Relaxed structures from a DFT study of CH3 adsorbed on Co/Si-terminated CoSi(100) precovered with 2.6 acac per nm²

They can include metastable forms and reference structures, such as a clean host or a free molecule. Learned potentials proposed many of the starting structures, and made any amorphous part.

A slab (C21Co64H31O8Si64), relaxed in rev-vdW-DF2 with the first 64 atoms held:
188
Lattice="12.4992 0 0 0 12.4992 0 0 0 25" pbc="T T F"
Co 0 2.219 6
Co 6.25 2.219 6
Co 3.125 5.344 6
Co 9.374 5.344 6
Co 0 8.469 6
Co 6.25 8.469 6
Co 3.125 11.594 6
Co 9.374 11.594 6
Si 0.983 0 6.055
Si 7.232 0 6.055
Si 4.107 3.125 6.055
Si 10.357 3.125 6.055
Si 0.983 6.25 6.055
Si 7.232 6.25 6.055
Si 4.107 9.374 6.055
Si 10.357 9.374 6.055
Si 4.687 0.58 6.874
Si 10.937 0.58 6.874
Co 2.468 1.562 6.929
Co 8.718 1.562 6.929
Si 1.562 3.704 6.874
Si 7.812 3.704 6.874
Co 5.593 4.687 6.929
Co 11.842 4.687 6.929
Si 4.687 6.829 6.874
Si 10.937 6.829 6.874
Co 2.468 7.812 6.929
Co 8.718 7.812 6.929
Si 1.562 9.954 6.874
Si 7.812 9.954 6.874
Co 5.593 10.937 6.929
Co 11.842 10.937 6.929
Co 4.687 2.468 8.21
Co 10.937 2.468 8.21
Co 1.562 5.593 8.21
Co 7.812 5.593 8.21
Co 4.687 8.718 8.21
Co 10.937 8.718 8.21
Co 1.562 11.842 8.21
Co 7.812 11.842 8.21
Si 0.58 1.562 8.264
Si 6.829 1.562 8.264
Si 3.704 4.687 8.264
Si 9.954 4.687 8.264
Si 0.58 7.812 8.264
Si 6.829 7.812 8.264
Si 3.704 10.937 8.264
Si 9.954 10.937 8.264
Co 5.344 0 9.139
Co 11.594 0 9.139
Si 3.125 0.983 9.084
Si 9.374 0.983 9.084
Co 2.219 3.125 9.139
Co 8.469 3.125 9.139
Si 0 4.107 9.084
Si 6.25 4.107 9.084
Co 5.344 6.25 9.139
Co 11.594 6.25 9.139
Si 3.125 7.232 9.084
Si 9.374 7.232 9.084
Co 2.219 9.374 9.139
Co 8.469 9.374 9.139
Si 0 10.357 9.084
Si 6.25 10.357 9.084
Co 0.017 2.217 10.419
Co 6.28 2.226 10.421
Co 3.136 5.344 10.403
Co 9.39 5.337 10.413
Co 0.008 8.48 10.421
Co 6.272 8.486 10.42
Co 3.141 11.59 10.424
Co 9.369 11.601 10.443
Si 4.115 3.127 10.458
Si 10.365 3.111 10.477
Si 0.976 6.249 10.485
Si 7.232 6.258 10.463
Si 4.104 9.384 10.486
Si 10.356 9.367 10.512
Si 0.982 12.482 10.501
Si 7.231 12.474 10.558
Si 4.702 0.564 11.301
Si 10.97 0.553 11.321
Co 2.481 1.526 11.293
Si 1.575 3.684 11.293
Si 7.84 3.685 11.304
Co 11.882 4.643 11.332
Co 5.595 4.669 11.347
Si 4.691 6.798 11.3
Si 10.958 6.818 11.31
Co 2.459 7.778 11.296
Co 8.741 7.759 11.315
Si 1.561 9.945 11.294
Si 7.833 9.948 11.308
Co 11.857 10.912 11.35
Co 8.723 1.526 11.426
Co 5.617 10.912 11.391
Co 4.724 2.504 12.531
Co 7.803 5.598 12.533
Co 4.69 8.666 12.537
Co 10.979 2.483 12.568
Co 1.602 5.6 12.575
Co 10.966 8.713 12.618
Co 1.613 11.848 12.623
Si 3.698 4.689 12.746
Si 9.956 4.721 12.688
Si 0.605 1.565 12.815
Si 6.821 1.64 12.758
Si 6.824 7.738 12.84
Si 10.005 10.898 12.841
Co 7.832 11.783 12.841
Si 0.59 7.806 12.862
Si 3.745 10.949 12.861
Co 2.243 9.333 13.331
Co 8.48 9.261 13.343
Si 3.23 0.958 13.436
Co 2.245 3.063 13.396
Co 11.596 6.171 13.405
Co 5.362 0.016 13.493
Si 9.561 0.932 13.549
Co 8.534 3.133 13.502
Co 5.277 6.14 13.513
Si 3.169 7.187 13.539
Si 6.306 10.088 13.515
Co 11.658 12.398 13.464
Si 0.125 4.033 13.576
Si 6.388 4.024 13.573
Si 9.473 7.133 13.625
Si 0.106 10.259 13.645
C 7.937 12.156 14.931
O 8.788 0.801 15.064
C 6.532 0.036 15.243
O 5.897 4.019 15.226
C 4.903 5.011 15.199
H 11.631 5.872 15.202
O 8.827 6.719 15.21
O 5.827 10.235 15.164
O 11.879 0.367 15.332
H 3.332 3.512 15.27
O 8.855 3.876 15.253
C 12.058 4.8 15.251
O 3.193 7.41 15.402
O 12.245 9.925 15.366
C 5.493 11.584 15.368
C 5.33 6.362 15.577
H 8.13 10.057 15.605
H 9.646 11.025 15.628
H 6.394 1.026 15.694
H 11.266 4.213 15.731
C 3.633 4.441 15.805
H 2.792 5.14 15.818
C 8.56 11.055 15.796
H 0.434 4.902 15.909
H 6.333 6.459 16.004
C 4.364 7.318 15.976
H 3.437 11.268 15.972
C 4.346 11.781 16.322
C 0.107 0.255 16.355
H 4.12 0.352 16.436
H 1.111 2.127 16.464
C 8.681 4.073 16.485
C 9.206 6.537 16.463
H 10.514 8.216 16.537
C 0.43 10.252 16.451
H 1.57 8.456 16.586
H 3.878 4.135 16.84
H 8.386 11.293 16.865
C 0.652 11.541 16.883
C 0.403 1.545 17.083
H 8.619 2.01 17.059
H 7.071 2.87 17.142
C 9.032 5.328 17.102
C 4.622 8.229 17.128
H 4.016 9.137 17.055
H 11.982 2.142 17.16
C 9.726 7.757 17.158
H 5.686 8.498 17.173
H 8.925 8.511 17.245
C 0.926 9.075 17.232
C 8.151 2.962 17.347
H 4.615 11.375 17.314
H 0.074 8.442 17.525
H 1.23 11.643 17.802
H 0.839 1.391 18.078
H 4.364 7.699 18.063
H 1.477 9.374 18.132
H 9.182 5.317 18.183
H 10.118 7.531 18.158
H 8.291 3.165 18.416

A slab (C21Co64H31O8Si64), relaxed in rev-vdW-DF2 with the first 64 atoms held:
188
Lattice="12.4992 0 0 0 12.4992 0 0 0 25" pbc="T T F"
Co 0 2.219 6
Co 6.25 2.219 6
Co 3.125 5.344 6
Co 9.374 5.344 6
Co 0 8.469 6
Co 6.25 8.469 6
Co 3.125 11.594 6
Co 9.374 11.594 6
Si 0.983 0 6.055
Si 7.232 0 6.055
Si 4.107 3.125 6.055
Si 10.357 3.125 6.055
Si 0.983 6.25 6.055
Si 7.232 6.25 6.055
Si 4.107 9.374 6.055
Si 10.357 9.374 6.055
Si 4.687 0.58 6.874
Si 10.937 0.58 6.874
Co 2.468 1.562 6.929
Co 8.718 1.562 6.929
Si 1.562 3.704 6.874
Si 7.812 3.704 6.874
Co 5.593 4.687 6.929
Co 11.842 4.687 6.929
Si 4.687 6.829 6.874
Si 10.937 6.829 6.874
Co 2.468 7.812 6.929
Co 8.718 7.812 6.929
Si 1.562 9.954 6.874
Si 7.812 9.954 6.874
Co 5.593 10.937 6.929
Co 11.842 10.937 6.929
Co 4.687 2.468 8.21
Co 10.937 2.468 8.21
Co 1.562 5.593 8.21
Co 7.812 5.593 8.21
Co 4.687 8.718 8.21
Co 10.937 8.718 8.21
Co 1.562 11.842 8.21
Co 7.812 11.842 8.21
Si 0.58 1.562 8.264
Si 6.829 1.562 8.264
Si 3.704 4.687 8.264
Si 9.954 4.687 8.264
Si 0.58 7.812 8.264
Si 6.829 7.812 8.264
Si 3.704 10.937 8.264
Si 9.954 10.937 8.264
Co 5.344 0 9.139
Co 11.594 0 9.139
Si 3.125 0.983 9.084
Si 9.374 0.983 9.084
Co 2.219 3.125 9.139
Co 8.469 3.125 9.139
Si 0 4.107 9.084
Si 6.25 4.107 9.084
Co 5.344 6.25 9.139
Co 11.594 6.25 9.139
Si 3.125 7.232 9.084
Si 9.374 7.232 9.084
Co 2.219 9.374 9.139
Co 8.469 9.374 9.139
Si 0 10.357 9.084
Si 6.25 10.357 9.084
Co -0.001 2.212 10.421
Co 6.275 2.221 10.413
Co 3.141 5.362 10.414
Co 9.39 5.351 10.416
Co 0.016 8.464 10.421
Co 6.243 8.459 10.431
Co 3.133 11.606 10.412
Co 9.404 11.62 10.415
Si 0.982 0.013 10.477
Si 7.243 0.004 10.486
Si 4.103 3.127 10.479
Si 10.35 3.11 10.521
Si 0.978 6.25 10.488
Si 7.237 6.247 10.494
Si 4.098 9.34 10.545
Si 10.36 9.358 10.494
Si 4.703 0.577 11.258
Si 10.964 0.562 11.334
Si 1.557 3.66 11.308
Si 7.829 3.692 11.321
Co 11.837 4.634 11.316
Co 5.603 4.651 11.282
Si 4.698 6.833 11.293
Si 10.939 6.804 11.3
Co 8.736 7.787 11.345
Si 1.575 9.947 11.296
Si 7.841 9.925 11.306
Co 5.607 10.852 11.349
Co 11.849 10.913 11.29
Co 2.477 1.544 11.365
Co 8.744 1.556 11.397
Co 2.488 7.786 11.382
Co 1.577 5.538 12.538
Co 7.876 11.844 12.543
Co 4.733 2.5 12.571
Co 7.851 5.579 12.577
Co 10.986 8.709 12.617
Co 1.589 11.885 12.56
Co 10.973 2.454 12.663
Si 3.685 11.015 12.729
Si 0.569 1.512 12.835
Si 6.852 1.586 12.782
Si 3.716 4.629 12.831
Si 6.883 7.783 12.831
Co 4.707 8.679 12.82
Si 9.979 10.909 12.799
Si 9.968 4.652 12.905
Si 0.62 7.802 12.855
Co 5.351 6.175 13.321
Co 11.628 6.183 13.342
Co 5.408 12.468 13.264
Si 0.12 10.284 13.419
Co 2.197 3.018 13.497
Si 6.285 4.072 13.536
Si 3.184 6.989 13.516
Co 8.516 9.275 13.46
Co 2.243 9.371 13.475
Si 6.404 10.336 13.509
Co 11.623 12.303 13.546
Si 3.352 0.918 13.584
Co 8.383 3.066 13.555
Si 0.095 4.058 13.585
Si 9.488 7.127 13.63
Si 9.551 0.868 13.651
C 4.794 9.119 14.929
O 5.62 10.286 15.03
C 7.973 1.927 15.219
O 2.72 7.128 15.171
C 3.381 9.457 15.238
H 6.515 0.326 15.333
O 3.106 1.048 15.282
O 9.004 0.984 15.282
C 2.086 2.014 15.286
O 9.144 6.894 15.349
O 8.368 9.673 15.341
O 6.161 4.251 15.377
C 2.366 8.477 15.365
C 2.466 3.414 15.473
O 0.272 4.345 15.493
C 11.263 11.705 15.472
H 0.679 0.458 15.573
C 8.329 3.3 15.625
H 6.507 7.96 15.571
H 10.436 10.993 15.558
H 5.815 1.928 15.723
H 4.956 7.068 15.729
H 3.219 10.442 15.694
C 6.713 1.308 15.802
H 3.493 3.607 15.805
C 5.44 8.051 15.815
H 12.146 11.241 15.939
H 11.004 0.113 16.035
C 0.896 1.439 16
H 12.488 2.05 15.958
C 7.292 4.182 16.03
C 1.456 4.283 15.998
H 0.303 8.168 15.956
H 9.302 3.418 16.115
H 11.594 6.177 16.174
C 1.221 8.65 16.324
C 9.829 7.312 16.414
C 8.762 9.57 16.53
H 1.015 9.716 16.493
H 6.922 1.106 16.869
H 7.346 6.118 16.917
C 10.818 6.333 16.942
H 5.36 8.381 16.871
C 9.612 8.522 17.018
H 1.188 1.284 17.056
H 10.36 5.343 17.09
H 8.706 11.623 17.115
C 1.743 5.078 17.227
C 7.375 5.062 17.229
H 2.757 5.498 17.169
H 1.488 8.194 17.296
H 1.018 5.882 17.373
H 7.211 10.725 17.416
C 8.309 10.657 17.469
H 8.277 4.876 17.822
H 6.484 4.885 17.854
H 11.287 6.672 17.875
H 10.102 8.694 17.978
H 1.71 4.396 18.096
H 8.625 10.479 18.505

A slab (C21Co64H31O8Si64), relaxed in rev-vdW-DF2 with the first 64 atoms held:
188
Lattice="12.4992 0 0 0 12.4992 0 0 0 25" pbc="T T F"
Co 0 2.219 6
Co 6.25 2.219 6
Co 3.125 5.344 6
Co 9.374 5.344 6
Co 0 8.469 6
Co 6.25 8.469 6
Co 3.125 11.594 6
Co 9.374 11.594 6
Si 0.983 0 6.055
Si 7.232 0 6.055
Si 4.107 3.125 6.055
Si 10.357 3.125 6.055
Si 0.983 6.25 6.055
Si 7.232 6.25 6.055
Si 4.107 9.374 6.055
Si 10.357 9.374 6.055
Si 4.687 0.58 6.874
Si 10.937 0.58 6.874
Co 2.468 1.562 6.929
Co 8.718 1.562 6.929
Si 1.562 3.704 6.874
Si 7.812 3.704 6.874
Co 5.593 4.687 6.929
Co 11.842 4.687 6.929
Si 4.687 6.829 6.874
Si 10.937 6.829 6.874
Co 2.468 7.812 6.929
Co 8.718 7.812 6.929
Si 1.562 9.954 6.874
Si 7.812 9.954 6.874
Co 5.593 10.937 6.929
Co 11.842 10.937 6.929
Co 4.687 2.468 8.21
Co 10.937 2.468 8.21
Co 1.562 5.593 8.21
Co 7.812 5.593 8.21
Co 4.687 8.718 8.21
Co 10.937 8.718 8.21
Co 1.562 11.842 8.21
Co 7.812 11.842 8.21
Si 0.58 1.562 8.264
Si 6.829 1.562 8.264
Si 3.704 4.687 8.264
Si 9.954 4.687 8.264
Si 0.58 7.812 8.264
Si 6.829 7.812 8.264
Si 3.704 10.937 8.264
Si 9.954 10.937 8.264
Co 5.344 0 9.139
Co 11.594 0 9.139
Si 3.125 0.983 9.084
Si 9.374 0.983 9.084
Co 2.219 3.125 9.139
Co 8.469 3.125 9.139
Si 0 4.107 9.084
Si 6.25 4.107 9.084
Co 5.344 6.25 9.139
Co 11.594 6.25 9.139
Si 3.125 7.232 9.084
Si 9.374 7.232 9.084
Co 2.219 9.374 9.139
Co 8.469 9.374 9.139
Si 0 10.357 9.084
Si 6.25 10.357 9.084
Co 0.015 2.23 10.413
Co 6.273 2.243 10.413
Co 3.143 5.348 10.423
Co 9.369 5.333 10.433
Co 0.02 8.483 10.415
Co 6.261 8.483 10.409
Co 3.129 11.591 10.415
Co 9.394 11.591 10.415
Si 7.231 -0.001 10.486
Si 4.102 3.137 10.485
Si 10.363 3.12 10.497
Si 0.987 6.234 10.502
Si 7.221 6.216 10.544
Si 4.107 9.377 10.481
Si 10.362 9.372 10.486
Si 0.974 12.492 10.508
Si 4.693 0.551 11.297
Si 10.95 0.553 11.324
Co 2.466 1.519 11.298
Co 8.729 1.52 11.288
Si 1.56 3.693 11.3
Si 7.832 3.702 11.296
Si 4.697 6.812 11.317
Si 10.964 6.794 11.312
Co 2.489 7.747 11.33
Si 1.577 9.946 11.285
Si 7.827 9.95 11.268
Co 5.611 4.661 11.386
Co 11.862 4.657 11.359
Co 8.726 7.727 11.353
Co 5.612 10.926 11.364
Co 11.865 10.924 11.387
Co 4.711 2.424 12.525
Co 4.722 8.744 12.547
Co 10.98 8.711 12.547
Co 10.972 2.425 12.572
Co 1.615 5.595 12.615
Co 1.6 11.87 12.633
Co 7.856 11.873 12.593
Si 6.808 7.886 12.734
Si 6.85 1.504 12.844
Si 10.02 4.638 12.837
Co 7.847 5.544 12.808
Si 0.587 7.805 12.791
Si 9.973 10.949 12.786
Si 3.72 10.95 12.79
Si 0.59 1.539 12.86
Si 3.736 4.734 12.892
Co 8.493 3.034 13.33
Co 2.282 3.07 13.307
Co 2.267 9.323 13.3
Co 8.515 9.345 13.28
Si 3.199 0.953 13.549
Si 6.325 3.86 13.5
Co 5.404 6.217 13.486
Co 11.61 6.15 13.478
Si 9.515 7.202 13.51
Co 5.301 12.427 13.503
Si 9.431 0.931 13.563
Si 3.33 7.241 13.642
Si 0.195 10.246 13.611
Si 6.456 10.296 13.603
Co 11.533 12.401 13.564
Si 0.133 3.999 13.678
C 7.909 5.99 14.928
H 1.208 6.223 14.964
O 8.71 7.17 15.023
O 5.893 3.95 15.162
C 11.198 11.234 15.237
C 5.083 11.4 15.242
C 6.498 6.295 15.262
H 9.771 9.606 15.347
O 12.257 10.306 15.285
O 6.108 10.438 15.286
O 9.335 1.058 15.435
O 3.246 1.234 15.43
C 5.523 5.28 15.414
O 11.343 6.338 15.424
O 3.1 7.724 15.37
C 5.445 0.301 15.501
H 3.637 9.84 15.461
C 11.52 0.118 15.622
C 0.041 3.604 15.56
H 9.641 4.876 15.594
H 0.347 2.561 15.72
H 8.116 3.921 15.678
H 6.317 7.265 15.743
H 9.046 11.194 15.749
C 8.567 4.918 15.803
C 9.954 10.586 15.821
H 2.957 11.453 15.824
H 6.45 0.483 15.899
C 1.038 6.804 15.876
C 3.852 10.825 15.893
C 4.404 1.153 15.998
H 11.528 3.759 15.958
H 12.493 0.26 16.106
C 10.452 0.946 16.085
H 0.737 4.256 16.113
H 3.509 4.902 16.139
C 2.059 7.648 16.2
C 12.177 6.789 16.266
C 4.457 5.359 16.467
H 4.282 6.395 16.767
H 8.443 5.215 16.865
H 10.167 10.384 16.888
H 4.104 10.665 16.957
H 1.706 9.547 17.122
C 4.61 1.932 17.25
H 5.538 2.517 17.159
H 9.983 2.622 17.346
H 4.815 4.8 17.348
C 10.515 1.661 17.394
H 3.764 2.601 17.442
C 2.118 8.558 17.385
H 10.558 7.017 17.628
C 11.617 7.296 17.563
H 11.689 8.396 17.579
H 11.549 1.811 17.727
H 3.162 8.694 17.696
H 10.002 1.034 18.145
H 4.736 1.235 18.096
H 1.54 8.155 18.224
H 12.169 6.906 18.43
